r²SCAN run on FrAgSnCl4F2 (C2) finished: Debye temperature ΘD from the average sound velocity = 109.2 K
PET-OMat-S (machine-learned potential) run on Ga4Al2PSb5 (R3) finished: Debye temperature ΘD from the average sound velocity = 270.2 K
MACE-MPA-0 (machine-learned potential) run on MnZn4Ga8 (Immm) finished: Debye temperature ΘD from the average sound velocity = 216.4 K
GGA-PBEsol run on Zr4GaCo (I422) finished: Debye temperature ΘD from the average sound velocity = 255.6 K